Calculated properties

According to DFT-PBE, the (001) surface of IrRh2Al3 (C2/m) (19.0 Å film) (remark: doubtful: it includes the strain energy of another functional's geometry) has a surface energy of 1.84 J/m2.
At the r2SCAN+D3(BJ) level, the (010) surface of ZnCdMgO3 (Cm) (t_film = 6.6 Å) (remark: doubtful: it includes the strain energy of another functional's geometry) shows a surface energy of 1.31 J/m2.
According to DFT-PBE, the (100) surface of Na3AsSe4 (P-421c) (11.1 Å film) has a surface energy of 0.21 J/m2.
According to DFT-r2SCAN, the (10-10) surface of ordered Mg0.5Zn0.5O (R-3m) (t_film = 4.3 Å) has a surface energy of 2.17 J/m2.
At the optB88-vdW level, the (100) surface of Al6Co (I4/mmm) (t_film = 4.2 Å) (remark: doubtful: it includes the strain energy of another functional's geometry) shows a surface energy of 1.45 J/m2.
According to r2SCAN+rVV10, the (11-20) surface of ordered Ga0.4Al0.6P0.8As0.2 (R3m) (t_film = 5.8 Å) (remark: doubtful: it includes the strain energy of another functional's geometry) has a surface energy of 1.13 J/m2.
At the DFT-PBEsol level, the (100) surface of Cd3SeTe2 (Imm2) (t_film = 9.0 Å) shows a surface energy of 0.28 J/m2.
According to PET-OMAD-S+D3(BJ) (machine-learned potential), the (111) surface of K2Te (Fm-3m) (t_film = 14.3 Å) has a surface energy of 0.28 J/m2.
According to DFT-PBE, the (100) surface of ScVAlAs (Pmn21) (7.5 Å film) (remark: doubtful: it includes the strain energy of another functional's geometry) has a surface energy of 1.22 J/m2.
At the BLYP level, the (11-20) surface of GeSiCSn (R3m) (t_film = 5.6 Å) (remark: doubtful: it includes the strain energy of another functional's geometry) shows a surface energy of 0.83 J/m2.
At the DFT-PBEsol level, the (001) surface of B20 MnSi (t_film = 4.5 Å) shows a surface energy of 2.42 J/m2.
At the DFT-PBE level, the (100) surface of Cd2Hg3Se2Te3 (Imm2) (6.8 Å film) (remark: doubtful: it includes the strain energy of another functional's geometry) shows a surface energy of 0.16 J/m2.
At the SevenNet-l3i5 (machine-learned potential) level, the (11-20) surface of YScInN3 (P3m1) (5.0 Å film) shows a surface energy of 1.92 J/m2.
According to PET-MAD-S 1.6 (machine-learned potential), the (100) surface of ZnNaSb (P4/nmm) (t_film = 6.6 Å) has a surface energy of 0.44 J/m2.
At the DFT-r2SCAN level, the (001) surface of NaCl-type NaH (t_film = 7.2 Å) (remark: doubtful: it includes the strain energy of another functional's geometry) shows a surface energy of 0.25 J/m2.
According to r2SCAN+rVV10, the (0001) surface of Mg3Au (P63/mmc) (17.0 Å film) (remark: doubtful: it includes the strain energy of another functional's geometry) has a surface energy of 1.08 J/m2.
According to PET-MAD-S 1.6 (machine-learned potential), the (11-20) surface of hcp Ru (P63/mmc) (6.8 Å film) has a surface energy of 3.50 J/m2.
According to DFT-r2SCAN, the (110) surface of full-Heusler AlMn2V (t_film = 8.1 Å) (remark: doubtful) has a surface energy of 1.95 J/m2.
According to DFT-r2SCAN, the (100) surface of Zr2Zn (I4/mmm) (6.6 Å film) (remark: doubtful: it includes the strain energy of another functional's geometry) has a surface energy of 1.88 J/m2.
According to DFT-PBEsol, the (100) surface of ordered Sn0.5Ge0.5O2 (Cmmm) (t_film = 12.9 Å) has a surface energy of 1.16 J/m2.
At the DFT-PBE level, the (11-20) surface of TiSiC2 (P3m1) (4.9 Å film) (remark: doubtful: it includes the strain energy of another functional's geometry) shows a surface energy of 2.03 J/m2.
As measured, SiO2 (amorphous) has a mean surface energy of 0.26 J/m² (296 K, total surface energy, anhydrous, heat of solution). According to PBE+D3, the (110) surface of stishovite (SiO2) (t_film = 11.9 Å) (remark: doubtful: it includes the strain energy of another functional's geometry) has a surface energy of 1.57 J/m2.
At the DFT-PBEsol level, the (110) surface of Au3Cu (P4/mmm) (6.1 Å film) shows a surface energy of 1.31 J/m2.
At the DFT-PBE level, the (010) surface of Sn4Cu3Au (C2/m) (t_film = 8.5 Å) shows a surface energy of 0.74 J/m2.